Within r²SCAN+rVV10, the point defect Fe$_\text{Bi}$ in Bi2 Mg1 O6 (P4$_2$/mnm) (1-in-8 replacement) is found to have a ΔE$_{sub}$ of 0.38 eV.

The point defect Si$_\text{O}$ (4-fold site) in perovskite YTiO$_3$ (Pnma) (1-in-24 replacement) was studied in r2SCAN, where its ΔE$_{sub}$ equals 8.86 eV.

The point defect Ba$_\text{K}$ (6-fold site) in K4 P2 Pt1 (R$\bar{3}$m) (1-in-16 replacement) was studied in HSE06 (remark: doubtful: a missing or small moment may come from starting with too little spin, or none), where its ΔE$_{sub}$ equals -1.40 eV.

The point defect Lu$_\text{Sc}$ (next to 8 Sc and 4 Zr) in Mg1 Sc4 Zr1 (P4/mmm) (1-in-16 replacement) was studied in AM05 (remark: doubtful: it includes the strain energy of another functional's geometry), where its ΔE$_{sub}$ equals 0.10 eV.